{"compound": "amorphous InGaZnO4 of low density (4.75 g/cm³)", "system": "O atom (bonded to 3 In; 3.45 Å from the defect) at interstitial H (charge -1; as H on metal; nearest metals Ga at 1.6 Å, In at 2.2 Å, Zn at 3.5 Å, Zn at 3.8 Å and In at 4.0 Å)", "method": "DFT-r2SCAN", "remark": "not checked against measurements; a learned potential made the glass; usually not the lowest form at this charge; without the cell's charged background, about 0.2 eV higher per unit of positive charge; with the core hole its sign may differ", "initial-state contribution to the O 1s binding energy shift from the average over O atoms in the defect-free film [eV]": -0.37, "initial-state oxygen 1s core-electron binding energy minus that of the same atom without the defect [eV]": 0.08}